Computed values

1. InTlH$_{6}$ (space group Fm-3m): LDA volume per atom 14 Å^3/atom
2. CoNiCu$_{4}$Al$_{4}$ (space group Cm): CHGNet 0.3.0 (machine-learned potential) volume per atom 13 Å^3/atom
3. V4Cu5O12 (space group C2/c): r2SCAN (remark: doubtful) DOS within ~0.4 eV of E$_{F}$ 0.334 states/eV per atom, spin polarization near the Fermi level -19.97 %
4. CrRhPtPd (space group P4mm): LDA (remark: doubtful: it includes the strain energy of another functional's geometry) formation energy per atom -0.1 eV per atom
5. Li2AlH5 (space group P4/mmm): optB88-vdW (remark: doubtful: it includes the strain energy of another functional's geometry) formation energy per atom -0.2 eV per atom
6. C$_{28}$H$_{24}$N$_{2}$O$_{4}$S$_{4}$ (space group P-1): AK13 calculated band gap E$_{g}$ 1.5 eV
7. Fe3Pt4In (space group Pmmm): rMGGAC (remark: doubtful) DOS within ~0.2 eV of E$_{F}$ 0.968 states/eV per atom, spin polarization near the Fermi level -12.09 %, largest on-site spin moment 3.350 μB
8. Ta$_{4}$CrFe$_{3}$ (space group I4/mmm), I4/mmm ordering, 42% unlike pairs: MACE-MPA-0 (machine-learned potential) configurational energy (P4/mmm ordering taken as zero) -12.63 meV per atom